Computed values

Compound	Symmetry	Method	Formation energy [eV/atom]	expt.
Ni4ScB2	P4_2/mnm	r2SCAN	-0.48	-
silver bismuthate	R-3	r2SCAN	-0.66	-
PdCs2P2	Cmcm	PBE	-0.55	-
AuCa2C2	C2/m	PBE	-0.23	-
AcBC2N2	P21/m	r2SCAN	-0.36	-
PtPdCr	P4/mmm	PBE	-0.22	-
MnLaTlO4	P4/nmm	r2SCAN	-2.24	-
Nb4CuC2S4	P3m1	r²SCAN+rVV10	-0.95	-
AlYN2	P4/nmm	HSE06	-1.40	-
FeO2H2F	Cc	r2SCAN	-1.55	-
PbMgP2Se6	R3	r²SCAN+rVV10	-0.54	-
Hg2BaAg2O4	P4/nbm	r2SCAN	-0.95	-
NaYSi2O4(OH)4	I-4	r²SCAN+rVV10	-2.38	-
Al2SrSi2	P-3m1	r2SCAN	-0.36	-
Na4TlI3Br2	C2/m	r²SCAN+rVV10	-1.41	-
L12 Co3Ta	Pm-3m	r2SCAN	-0.08	-
Rh12As7	P-6	PBE	-0.39	-
PtIBr	P-1	r²SCAN+rVV10	-0.18	-
ScZrAsP	P4/mmm	r2SCAN	-1.54	-
calcium nitride chloride	R-3m	r2SCAN	-1.83	-
Hf2CdSrO6	R3	r2SCAN	-3.18	-
Ba3Sb2B2Se8	C2/m	r²SCAN+rVV10	-1.07	-
CdSiAs2	P-4m2	r²SCAN+rVV10	-0.09	CdSiAs2 (I-42d): formation enthalpy = -74.5 kJ/mol, or -0.193 eV/atom
CoI6	I-4	r²SCAN+U	-0.10	-
wurtzite magnesium telluride	-	r2SCAN	-1.06	formation enthalpy = -209.2 kJ/mol (wurtzite, 298 K)
Ta2LuRb2CsO8	P-3m1	r2SCAN	-2.90	-
PbF3	P1	r2SCAN	-2.29	-
IrBaNaH6	F-43m	r2SCAN	-0.63	-
Ba2CsBr5	I4/mcm	r²SCAN+rVV10	-2.41	-
Tl3BrF2	Cmcm	HSEsol	-1.40	-
PtCu2Cl6	C2/m	r²SCAN+rVV10	-0.71	-
Cu2BeSiTe4	I-42m	r2SCAN	-0.18	-